First-principles data

According to HISS, the Si_C defect near the polar-face SiO2/4H-SiC interface (0.4 Å into the 4H-SiC from interface 2, the C face, (000-1), of 4H-SiC against SiO2, at a site bonded to 4 Si) (remark: one site in one model; a metastable level in HSE06; includes a wider rearrangement of the stack; not converged with the cell's size; the same calculation in HSE06 missed its lab check) has a Fermi level above the 4H-SiC VBM at which charge states -1 and -2 have equal formation energy of 3.35 eV.